Simulation summary

| compound | space group | case | functional | remark | result |
|---|---|---|---|---|---|
| cubic krypton | Fm-3m, no. 225 | at 4.5 GPa | r2SCAN+D3(BJ) | - | mean atomic volume 32 Å^3/atom |
| orthorhombic Hf1 Pb2 S4 | Pbam, no. 55 | - | PBEsol | - | K0 48 GPa |
| orthorhombic ordered Ta0.25Nb0.75O2F | Pmm2, no. 25 | - | HSE06 | - | lattice parameter a 5.612 Å; b 7.619 Å; lattice parameter c 5.632 Å; crystal density 4.576 g/cm³; ⟨dNN⟩ 1.931 Å |
| rhombohedral Se6 Ta3 W1 | R3, no. 146 | - | r²SCAN | doubtful: it includes the strain energy of another functional's geometry | E_form -0.5 eV atom⁻¹ |